Computed values

Calculations on EuMnO3 in Pnma with B3LYP yield a calculated band gap of 1.8 eV.